{"formula": "Sn2SiGeO8", "sg": "Immm", "case": "-2.25% biaxial strain in the (001) plane", "xc": "PET-MAD-S 1.6 (machine-learned potential)", "volume [Å³/atom]": 9.9}